Calculated properties

At the r2SCAN meta-GGA level, K<sub>8</sub>Zn<sub>11</sub>GeS<sub>16</sub> [C2, No. 5] shows an average volume per atom of 23.2 Å^3/atom. At the G0W0@r2SCAN, before the exciton level, CsYCdSe<sub>3</sub> [Cmcm, No. 63] shows a one-shot GW bandgap before subtracting the exciton binding energy of 3.73 eV. According to r2SCAN meta-GGA, Ni3Ga4Ge3 [Im-3m] has a net spin moment of 0.00 μB per atom. According to r2SCAN+rVV10, a (110) slab of pyrochlore Hg<sub>2</sub>Ta<sub>2</sub>O<sub>7</sub> has a surface formation energy of 2.06 J m-2. According to r2SCAN meta-GGA, Cu2BeSnS4 [I-4] has an average volume per atom of 18.4 Å^3/atom. At the DFT (PBEsol) level, a (11-20) slab of TaNi<sub>2</sub>Be [P6<sub>3</sub>/mmc, No. 194] (spin-paired calculation) shows an electron work function of 4.85 eV. At the r2SCAN meta-GGA level, LiGdSi<sub>2</sub>N<sub>4</sub> [Pca2<sub>1</sub>, No. 29] shows a formation enthalpy of -1.40 eV per atom. At the r2SCAN with the RPA's correction level, a neutral Sn vacancy in Zr<sub>3</sub>Au<sub>4</sub>Sn<sub>4</sub> [P-43m, No. 215] shows a Sn vacancy formation energy with RPA correction of 3.77 eV. At the r2SCAN meta-GGA level, Na<sub>3</sub>Ti<sub>6</sub>O<sub>14</sub> [Pm, No. 6] shows a mass per unit volume of 3.29 g/cm³ and an energy of cohesion of 6.04 eV per atom. According to a search for hops corrected in HSE06 (with a learned potential, which alone relaxed some or all structures), lithiated spinel lithium manganese(III) oxide (ion: Li, by: vacancy, directions: 3) has a V_Li diffusion barrier E<sub>mig</sub> for transport in all three directions at the HSE06 level of 0.21 eV. According to r2SCAN meta-GGA, YPa<sub>3</sub>N<sub>4</sub> [P4/nmm, No. 129] has a formation enthalpy of -1.82 eV per atom. According to r2SCAN+rVV10, KLaHf<sub>2</sub>Au<sub>4</sub>Ga<sub>4</sub> [P-6m2, No. 187] has a formation enthalpy of -0.60 eV per atom.